Calculated properties

1. Ag2 Ca8 Rh1(110) [C2/m, no. 12], 10.0 Å film: PET-OMat-S (machine-learned potential) surface energy γ 0.37 J m-2